Simulation summary

HfZrO4 in Pc, monoclinic, Ga_Hf-Ta_Hf complex, alloy with ordered site occupancies, energetically preferred defect structure taken separately for each charge
functional: HSE06
remark: not checked against measurements
defect relaxation volume for q = 0: -4.2 Å3
slope of the defect formation energy versus biaxial strain in the (001) plane (tensile positive) for charge state 0: 59 meV/%
formation energy change per unit tensile strain under [100] uniaxial stress, defect charge 0: -19 meV/%